DFT results

CuAu-ordered GaAlAs2 in P-4m2, Mo on Al's site, an ordered alloy | r2SCAN (remark: this charge state isn't settled) | dNN(Mo–As) at q = 0: 2.46 Å | off-center distance of the Mo dopant, charge state 0: 0.03 Å
arsenic triselenide in C2/m, Mo on the As site (Mo_As), Wyckoff letter i, multiplicity 4, bonded to 6 Se, mean bond length 2.68 Å | r2SCAN+rVV10 (remark: this charge state isn't settled) | dNN(Mo–As) at q = -4: 2.41 Å | off-center distance of the Mo dopant, charge state -4: 0.51 Å
cubic boron arsenide in F-43m, Mo on the B site (Mo_B) | r2SCAN | dNN(Mo–As) at q = +1: 2.33 Å | off-center distance of the Mo dopant, charge state +1: 0.19 Å